compound	case	method	remark	transition-state energy relative to the adsorbed state [eV]
clean (100) surface of TiN	reaction Co(CO)3(NO) → O* + C3CoNO3*, cell footprint 1.16 nm²	RPBE//r2SCAN+rVV10	r2SCAN+rVV10 missed its lab check on barriers; its electronic state is in doubt; other bonds change too; the adsorbed molecule has a nearly broken bond	0.55